Computed values

rhombohedral C1 Ge3 Si3 Sn1(112̄0) surface (space group #160), d_slab = 9.6 Å; r²SCAN; density of states within about 0.2 eV of the Fermi energy 0.205 states/eV per atom